Calculated properties

Q: What does HSE06 on r2SCAN geometries give for a Zn atom (with a share of the trapped electrons; neighbours O at 1.98, 2.20 and 2.23 Å; nearest metal Ga at 2.42 Å; 1.77 Å from the defect) at an O vacancy (charge 0; the missing O was bonded to 1 Ga and 2 Zn; nearest metals Ga at 1.4 Å, Zn at 1.8 Å, Ga at 2.9 Å, Zn at 3.1 Å and Ga at 3.8 Å) in a-InGaZnO4 (low density, 5.53 g/cc) (remark: such values missed their lab check; a learned potential made the glass)?
A: The quadrupole coupling C_Q of ⁶⁷Zn is -34.2 MHz and the field-gradient asymmetry η is 0.11.

Task: estimate the r2SCAN meta-GGA result for a Zn atom (bonded to 5 O at 2.03 to 2.16 Å) in amorphous oxide of Ga and Zn in the atomic ratio 5:1 (non-defective cell, melt-quench realization 1) (remark: such values missed their lab check; a learned potential made the glass).
Answer: quadrupole coupling C_Q of ⁶⁷Zn 9.4 MHz and field-gradient asymmetry η 0.74